Simulation summary

When the etch step *Ti + *OH + HF(g) → *Ti-F + H2O(g) (HF turning OH into H2O; once the site has reacted with 1 HF) on bare (110) surface of rutile TiO2 (surface unit cell of 1.15 nm²) is calculated with r2SCAN+rVV10 (remark: not checked against measurements; a better way to the gas may need less; sensitive to the slab's thickness), the desorption energy of the gaseous product is 1.76 eV.

We ran HSE06-D3(BJ)//r2SCAN+rVV10 on the etch step (*O)SnF3 + H2O(g) → *OH + SnF3(OH)(g) (H2O breaking the last Sn-O back bond; once the site has reacted with 2 HF; Sn in place of the reacting Si atom; the site also has a dative bond to *OH) on α-cristobalite SiO2(101) surface with 4.9 single silanols/nm² (1.63 nm² supercell) (remark: not checked against measurements; a better way to the gas may need less; other bonds change too) and found that its desorption energy of the gaseous product is 1.68 eV.

When the etch step (*Si)2SiCl2 → the surface without it + SiCl2(g) (SiCl2 leaving; once the site has reacted with 1 Cl2) on Si(111) with one Cl on each top Si atom (surface unit cell of 1.15 nm²) is calculated with r2SCAN+rVV10 (remark: this method missed its lab check on desorption; an adsorbed atom starts beneath the surface; includes the strain of a crowded layer; other bonds change too), the desorption energy of the gaseous product is 0.12 eV.

When the ligand transfer F* + Si(CH3)4 → CH3* + SiF(CH3)3, which hands CH3 to a top Li atom (originally bonded to 5 F) on (100) facet of LiF (surface unit cell of 1.18 nm²) is calculated with r2SCAN+rVV10 (remark: not checked against measurements; includes a rearrangement after desorption), the desorption energy of the gaseous product is -0.68 eV.

When the reaction Si-H* + Sn(NMe2)4 → Si-Sn(NMe2)3* + HNMe2 (ligand exchange on a hydrogen-ended surface) on H/Si0.5Ge0.5(100)-(2×1) with 1 H on every dimer atom (surface cell area 1.22 nm²) is calculated with r2SCAN+rVV10 (remark: not checked against measurements; includes a rearrangement after desorption; one random arrangement of the alloy), the desorption energy of the gaseous product is -0.05 eV.

We ran rev-vdW-DF2//r2SCAN+rVV10 on the etch step *SH + *SH → *S + H2S(g) (H2S forming from SH and a neighbouring SH; once the site has reacted with 2 HBr) on adsorbate-free zinc-blende ZnS(110) surface (surface unit cell of 1.22 nm²) (remark: not checked against measurements; a better way to the gas may need less) and found that its desorption energy of the gaseous product is 0.93 eV.

When the etch step (*C)2CH2 → the surface without it + CH2(g) (CH2 leaving; once the site has reacted with 1 H2) on H-passivated diamond(111), one H on each top C atom (0.88 nm² supercell) is calculated with RPBE//r2SCAN+rVV10 (remark: r2SCAN+rVV10 missed its lab check on desorption; the path was followed in a higher electronic state), the desorption energy of the gaseous product is -0.08 eV.

We ran RPBE//r2SCAN+rVV10 on the ligand transfer F* + BBr3 → Br* + BFBr2, which hands Br to a top Zr atom (originally bonded to 5 F and 3 O) on fluorinated m-ZrO2(-111) with 18.0 F/nm² (surface unit cell of 1.33 nm²) (remark: not checked against measurements; includes a rearrangement after desorption; the starting site has a lower form; the surface is metastable, as it has a lower form) and found that its desorption energy of the gaseous product is -1.62 eV.